We ran r²SCAN on S bound to the O vacancy in RuO2 in P4_2/mnm, #136 (S coordinated by 3 Ru and 1 O) (remark: not checked against measurements; run without spin, though r2SCAN would give the crystal moments) and found that its binding energy of interstitial S to the vacancy (positive if they attract, without zero-point energy) is 4.46 eV and its binding energy of interstitial S to the vacancy (positive if they attract, with zero-point energy) is 4.50 eV.